Mn<sub>3</sub>Ge (Pm-3m) | GGA-PBEsol | length of lattice vector a 3.593 Å | mass per unit volume 8.498 g cm⁻³ | average distance from each atom to its closest neighbor 2.541 Å | smallest interatomic separation 2.541 Å
SrCa (P4/mmm), (101) surface, 13.4 Å film | SCAN | WF 2.9 eV
CoNiGe<sub>2</sub> (Pmc2<sub>1</sub>) | LDA | E<sub>form</sub> -0.3 eV per atom
ordered GeS<sub>0.25</sub>Se<sub>0.25</sub>Te<sub>0.5</sub> (Pm), Bi atom occupying a Se lattice site, on 1 of 4 sublattice sites | PET-OMAD-S (machine-learned potential) | energy of substitution 1.1 eV
CdO (Fm-3m), (110) surface, 20.3 Å film | LDA (VWN) (remark: doubtful: it includes the strain energy of another functional's geometry) | specific surface energy 1.5 J/m2 [expt.: CdO (Fm-3m): mean surface energy = 0.5 J/m² (rough surface enthalpy from heat of dissolution of powder, heat of solution calorimetry)]
Zr2TiGeO8 (Pmmm) | mBJ | theoretical widest band gap in the vicinity of the Fermi level 2.832 eV | theoretical energy gap between occupied and unoccupied states 2.832 eV
MoP<sub>2</sub> (Cmc2<sub>1</sub>) | GGA-PBE (remark: doubtful: it includes the strain energy of another functional's geometry) | E<sub>form</sub> -0.6 eV per atom
zinc-blende AlSb(110), 8.7 Å thick film | PBE+D4 | theoretical E<sub>g</sub> 0.7 eV [expt.: bulk AlSb (zincblende, F-43m): band gap = 1.58 eV (300 K)]
ordered Sn<sub>0.25</sub>Si<sub>0.75</sub>(010) (Fmm2), 14.5 Å thick hydrogen-passivated film | r²SCAN | electron affinity χ 3.8 eV
Hf3S2Se2Te2, Bi substituting for Te in a sheet, 1 in 6 | r²SCAN | density of states within about 0.4 eV of the Fermi energy 0.143 states/eV per atom
HfW (Cmmm) | GGA-PBE | density of states within about 0.2 eV of the Fermi energy 1.187 states/eV per atom | mean carrier speed at the Fermi energy 4.982 10⁵ m/s
PdNiGeSi (Pmn2<sub>1</sub>) | GGA-PBE | E<sub>form</sub> -0.4 eV per atom
GeTe(100) (Pnma), 18.0 Å thick film | PBE+SOC | ionization energy 4.2 eV
InAl<sub>2</sub>N<sub>3</sub>, (11-20)-oriented film, ~10 Å thick, indexed on the ordered crystal's axes | GGA-PBEsol | electron affinity χ 4.2 eV
Al<sub>2</sub>AsPO<sub>8</sub> (I-4) | GGA-PBEsol | mixing energy relative to AlAsO<sub>4</sub> and AlPO<sub>4</sub> in the I-4 structure 1.617 meV per atom
corundum-type In2O3 (R-3c), (0001) surface, 9.7 Å film | HSE06@PBE | theoretical E<sub>g</sub> 2.9 eV [expt.: bulk In2O3 (corundum type, R-3c): band gap = 3.0 eV (approximate)]
Ti<sub>2</sub>Co<sub>4</sub>AgAl(100) (Cmmm), 15.1 Å thick film | GGA-PBEsol | density of states within about 0.2 eV of the Fermi energy 0.567 states/eV per atom
ordered Al<sub>0.75</sub>In<sub>0.25</sub>Te<sub>0.25</sub>Se<sub>0.375</sub>S<sub>0.375</sub> (P3m1) | MACE-MPA-0+D3(BJ) (machine-learned potential) | E<sub>form</sub> -0.5 eV per atom
ordered W<sub>0.5</sub>Mo<sub>0.5</sub>N (Pmm2), neutral Mo on the W site, 32-atom host supercell, chemical potentials taken from the elemental phases | PET-MAD-S 1.6 (machine-learned potential) | formation energy E<sub>f</sub> -0.5 eV
ordered In<sub>0.5</sub>Al<sub>0.5</sub>N (P3m1), Ga atom occupying an In lattice site (site 3 of 3), on 1 of 9 sublattice sites | r²SCAN | energy of substitution -1.5 eV
PbMgSSe(11-20) (R3m), 4.0 Å thick film | MACE-MPA-0 (machine-learned potential) | specific surface energy 0.2 J/m2
YIn<sub>2</sub>GaN<sub>4</sub>(010) (Cm), 7.1 Å thick film | GGA-PBE | specific surface energy 1.1 J/m2
geikielite (MgTiO<sub>3</sub>), (0001) surface, 4.6 Å thick film | GGA-PBEsol | electron affinity χ 1.5 eV
In, (110) film, about 15 Å thick | GGA-PBEsol | WF 3.9 eV
Nb<sub>2</sub>CN (C2/m) | GGA-PBE | smallest interatomic separation 2.152 Å
MnFe<sub>2</sub>Co<sub>2</sub>Ni<sub>7</sub> (P2/m) | MEAM (force field) | v<sub>t</sub> (polycrystal) 3.135 km/s | Θ<sub>D</sub> (elastic) 465.6 K
Nb (Im-3m), (110) surface, 11.7 Å film | MEAM (force field) | specific surface energy 2.3 J/m2 [expt.: Nb (Im-3m): mean surface energy = 2.1 J/m² (high temperature, near melting point)]
GeSb2Te4, neutral Te vacancy (next to 3 Ge and 3 Sb) in a sheet, 28-atom cell | r²SCAN (remark: doubtful) | ionization energy 5.4 eV
Sc3In2N5 (C2/m), (100) surface, 9.3 Å film | LDA | electron affinity χ 3.5 eV
Pt<sub>3</sub>Se<sub>4</sub>Te<sub>2</sub>(100) (C2/m), 6.7 Å thick film | GGA-PBE (remark: doubtful) | density of states within about 0.2 eV of the Fermi energy 0.356 states/eV per atom
antiperovskite Ca<sub>3</sub>NBi, Sn atom occupying a Bi lattice site, doped with 14.3% tin | GGA-PBEsol | length of lattice vector a 4.850 Å | ⟨d<sub>NN</sub>⟩ (dopant site, 12-fold coordination) 3.400 Å | ΔV/V (per-atom volumes) -0.183 %
MoCoSi (F-43m) | optB86b-vdW (remark: doubtful: it includes the strain energy of another functional's geometry) | E<sub>form</sub> -0.2 eV per atom